At the harmonic transition-state theory on rev-vdW-DF2 level, the reaction Mo(CH2CHCH2)Cp(CO)2* + O* → Mo(CH2CCH2)Cp(CO)2* + OH* on Mo(321) (remark: this method missed its lab check on barriers; an adsorbate's ring lies on the surface, and has nearly left its metal; the barrier may be far too high, as the path may not begin at the reactant's lowest pose; only an estimate, as no saddle converged) shows a common logarithm of the rate constant of the forward reaction in s⁻¹ per site, at 200 °C and unit coverages of -4.6, a common logarithm of the rate constant of the forward reaction in s⁻¹ per site, at 300 °C and unit coverages of -1.3 and a common logarithm of the rate constant of the forward reaction in s⁻¹ per site, at 400 °C and unit coverages of 1.0.
According to harmonic transition-state theory on r2SCAN+rVV10//rev-vdW-DF2, the reaction CH3CH2CCHCCHCH* → CHCHCCHC* + C2H5* on Co/Si-terminated CoSi2(110) (remark: the same calculation in rev-vdW-DF2 missed its lab check on barriers) has a log10 of the forward rate coefficient in s⁻¹ at 200 °C of -2.7, a log10 of the forward rate coefficient in s⁻¹ at 300 °C of 0.0, a log10 of the forward rate coefficient in s⁻¹ at 400 °C of 1.9 and a log10(k<sub>rev</sub>/s⁻¹) at 300 °C, per site at unit coverages of 4.8.
At the harmonic transition-state theory on RPBE//rev-vdW-DF2 level, SiFN(CH<sub>3</sub>)<sub>2</sub>(ads) → SiN(CH<sub>3</sub>)<sub>2</sub>(ads) + F(ads) on HfSi(210) (Si termination, b < c < a setting) shows a log10 of the forward rate coefficient in s⁻¹ at 200 °C of 6.0, a log10 of the forward rate coefficient in s⁻¹ at 300 °C of 7.3, a log10 of the forward rate coefficient in s⁻¹ at 400 °C of 8.1 and a log10(k<sub>rev</sub>/s⁻¹) at 300 °C, per site at unit coverages of 5.9.
At the harmonic transition-state theory on rev-vdW-DF2 level, the reaction Mo(N(CH3)2)3(NH3)* → Mo(HN(CH3)2)(N(CH3)2)2(NH2)* on Mo/N-terminated β-Mo2N(001) (remark: this method missed its lab check on barriers; only an estimate, as no saddle converged; further bonds break past the saddle) shows a log10 of the forward rate coefficient in s⁻¹ at 200 °C of 2.5, a log10 of the forward rate coefficient in s⁻¹ at 300 °C of 4.3, a log10 of the forward rate coefficient in s⁻¹ at 400 °C of 5.6 and a log10 of the reverse rate constant in s⁻¹ at 300 °C of 0.2.
According to harmonic transition-state theory on optB88-vdW//rev-vdW-DF2, the reaction Ni(dmap)* → Ni* + dmap* on Al-terminated Ni2Al3(10-11) (dmap: 1-dimethylamino-2-propoxide) (remark: the same calculation in rev-vdW-DF2 missed its lab check on barriers; an earlier saddle may be higher) has a log10 of the forward rate coefficient in s⁻¹ at 200 °C of 4.1, a log10 of the forward rate coefficient in s⁻¹ at 300 °C of 5.5, a log10 of the forward rate coefficient in s⁻¹ at 400 °C of 6.6 and a log10(k<sub>rev</sub>/s⁻¹) at 300 °C, per site at unit coverages of 7.4.
At the harmonic transition-state theory on RPBE//rev-vdW-DF2 level, the SiH(CH<sub>3</sub>)<sub>3</sub>* → SiH(CH<sub>3</sub>)<sub>2</sub>* + CH<sub>3</sub>* step on acac-precovered Ir(111) (3.1 acac nm⁻²) (1.61 nm² cell, acac: acetylacetonate) (remark: the layer has a lower arrangement that the search missed; the layer rearranges into a lower form than its reference; the search may have missed a lower arrangement of the layer; the barrier may be too low, as DFT didn't follow the whole path; may be too fast, as any rise to the separated fragments isn't counted; the reactant is unbound in this method, so this means little) shows a log10 of the forward rate coefficient in s⁻¹ at 200 °C of -25.4, a log10 of the forward rate coefficient in s⁻¹ at 300 °C of -18.9 and a log10 of the forward rate coefficient in s⁻¹ at 400 °C of -14.4.
At the harmonic transition-state theory on r2SCAN+rVV10//rev-vdW-DF2 level, the surface reaction ZrI<sub>2</sub>* + H* → ZrI* + HI* on D0₂₃-structured ZrAl<sub>3</sub>(110) terminated by Al (remark: the same calculation in rev-vdW-DF2 missed its lab check on barriers; the path's real top is probably higher; only an estimate, as no saddle converged) shows a common logarithm of the rate constant of the forward reaction in s⁻¹ per site, at 200 °C and unit coverages of -9.2, a common logarithm of the rate constant of the forward reaction in s⁻¹ per site, at 300 °C and unit coverages of -5.1, a common logarithm of the rate constant of the forward reaction in s⁻¹ per site, at 400 °C and unit coverages of -2.3 and a log10(k<sub>rev</sub>/s⁻¹) at 300 °C, per site at unit coverages of 13.1.
At the harmonic transition-state theory on r2SCAN+rVV10//rev-vdW-DF2 level, CH<sub>3</sub>N(CH<sub>2</sub>)CHCH(O)N(CH<sub>3</sub>)CH<sub>3</sub>* → CH<sub>3</sub>N(CH)CHCH(O)N(CH<sub>3</sub>)CH<sub>3</sub>* + H* on Co(0001) (remark: the same calculation in rev-vdW-DF2 missed its lab check on barriers) shows a log10 of the forward rate coefficient in s⁻¹ at 200 °C of 9.1, a log10 of the forward rate coefficient in s⁻¹ at 300 °C of 9.8, a log10 of the forward rate coefficient in s⁻¹ at 400 °C of 10.3 and a log10(k<sub>rev</sub>/s⁻¹) at 300 °C, per site at unit coverages of 6.8.
At the harmonic transition-state theory on optB88-vdW//rev-vdW-DF2 level, the reaction Ru(cyclo[CCHCHCHCH])* → Ru* + cyclo[CCHCHCHCH]* on Ru/Si-terminated CsCl-type RuSi(110) precovered with 14.4 Si per nm² (0.97 nm² cell) (remark: the same calculation in rev-vdW-DF2 missed its lab check on clean surfaces' barriers; the surface itself rearranges; the layer rearranges into a higher form than its reference, and a lower one may exist; an adsorbed state may be short-lived; only an estimate, as no saddle converged) shows a log10 of the forward rate coefficient in s⁻¹ at 200 °C of -6.5, a log10 of the forward rate coefficient in s⁻¹ at 300 °C of -3.0 and a log10 of the forward rate coefficient in s⁻¹ at 400 °C of -0.5.
At the harmonic transition-state theory on RPBE//rev-vdW-DF2 level, the reaction Al(C<sub>2</sub>H<sub>5</sub>)<sub>2</sub>* → Al(C<sub>2</sub>H<sub>5</sub>)* + C<sub>2</sub>H<sub>5</sub>* on Al/Cu-terminated θ-CuAl<sub>2</sub>(101) shows a log10 of the forward rate coefficient in s⁻¹ at 200 °C of 6.2, a log10 of the forward rate coefficient in s⁻¹ at 300 °C of 7.2, a log10 of the forward rate coefficient in s⁻¹ at 400 °C of 7.9 and a log10(k<sub>rev</sub>/s⁻¹) at 300 °C, per site at unit coverages of 5.5.
At the harmonic transition-state theory on optB88-vdW//rev-vdW-DF2 level, the decomposition of SiH<sub>3</sub>Cl* to SiH<sub>2</sub>Cl* + H* over Co/Si-terminated CoSi(100) in the presence of coadsorbed PF<sub>3</sub> (4.3 nm⁻²) (1.17 nm² of surface per periodic cell) (remark: the same calculation in rev-vdW-DF2 missed its lab check on clean surfaces' barriers; it may split as it lands) shows a log10 of the forward rate coefficient in s⁻¹ at 200 °C of 11.5, a log10 of the forward rate coefficient in s⁻¹ at 300 °C of 11.7 and a log10 of the forward rate coefficient in s⁻¹ at 400 °C of 11.9.
According to harmonic transition-state theory on optB88-vdW//rev-vdW-DF2, the reaction Hf(CH3O)(MeCp)2(CH3)(NH)* → Hf(CH3O)(MeCp)2(CH3)* + NH* on Hf/N-terminated HfN(100) (remark: the same calculation in rev-vdW-DF2 missed its lab check on barriers) has a log10 of the forward rate coefficient in s⁻¹ at 200 °C of -5.2, a log10 of the forward rate coefficient in s⁻¹ at 300 °C of -2.1, a log10 of the forward rate coefficient in s⁻¹ at 400 °C of 0.0 and a log10(k<sub>rev</sub>/s⁻¹) at 300 °C, per site at unit coverages of -0.5.